Computed values

* Ba3GaS4Cl (space group Pnma): r²SCAN+rVV10 shifted to the HSE06 gap index of refraction along a at a wavelength of 589 nm 2.20, refractive index at 589 nm for light polarized along b 2.24, real part of the refractive index for E ∥ c at 589 nm 2.18
* Ca-Cu-Al compound Ca3Cu4Al4 (space group I-43m, #217): r2SCAN nearest-neighbour bond length d(Cu–Al) 2.38 Å, nearest-neighbour bond length d(Ca–Cu) 3.12 Å
* Sr-Mg-Pd compound SrMg3Pd (space group P21/m, #11): r2SCAN number of electrons in occupied 4d states per Pd atom 9.7, palladium 4d band centre (filled states only, Fermi level at zero) -3.06 eV
* zirconium nitride Zr5N6 (space group C2/m, #12): r2SCAN nearest-neighbour bond length d(Zr–N) 2.18 Å
* EuGe(PO4)2 (space group C2/m): r²SCAN shifted to the HSE06 gap zero-frequency electronic refractive index 1.69, electronic contribution to the dielectric constant 2.84, index of refraction n for 589 nm light 1.71, static electronic birefringence 0.052, birefringence value (Δn) at λ = 589 nm 0.068, Abbe number V_d 23
* Y-Co-Sn compound YCo2Sn2 (space group P21/m, #11): r2SCAN average atomic basin volume of yttrium from Bader analysis 16.7 Å3, average atomic basin volume of cobalt from Bader analysis 16.7 Å3, average atomic basin volume of tin from Bader analysis 23.3 Å3
* RbFeCrS3 (space group P21/m): r2SCAN electronic density of states at the Fermi level N(E_F) 0.13 per eV per atom
* scandium rhodium germanide ScRh2Ge (space group P4/mmm, #123): r2SCAN EFG V_zz (Sc) -1.25 ×10²¹ V/m², asymmetry parameter of the electric field gradient at Sc 0.00, magnitude of C_Q(Sc) 6.63 MHz, position of the highest-frequency peak in the scandium NQR spectrum 1.42 MHz, EFG V_zz (Rh) -2.96 ×10²¹ V/m², asymmetry parameter of the electric field gradient at Rh 0.53
* W2RhPt (space group P4/mmm): r2SCAN volume per atom 14.9 Å³/atom
* lithium chromium titanium oxide Li4Cr3Ti5O16 (space group Cm, #8): r²SCAN+U number of electrons in occupied 3d states per Cr atom 4.1, occupied Cr 3d band center relative to the valence band maximum -4.00 eV, number of electrons in occupied 3d states per Ti atom 1.9, occupied Ti 3d band center relative to the valence band maximum -5.66 eV, number of electrons in occupied 2p states per O atom 5.0, occupied O 2p band center relative to the valence band maximum -5.18 eV
* SrRhIr (space group Imma): r2SCAN formation energy from the elements -0.31 eV/atom
* ScP3O9 (space group Cc): r2SCAN pressure derivative of the band gap 79.1 meV/GPa, calculated band gap volume deformation potential -3.83 eV, calculated derivative of the smallest direct gap with respect to ln V -3.79 eV, B 48.5 GPa
* silver platinum sulfide AgPt2S4 (space group P2/m, #10): r2SCAN bulk modulus B_0 92 GPa
* Eu2BN2I (space group R-3m, #166): r2SCAN formation energy from the elements -1.46 eV/atom
* tin tantalum sulfide Sn2TaS2 (space group P63/mmc, #194): r²SCAN+rVV10 color coordinate L* 82, a* value 0.00, color parameter b* 1, chroma C* 1
* LiGe (space group I41/amd): r2SCAN formation energy from the elements -0.27 eV/atom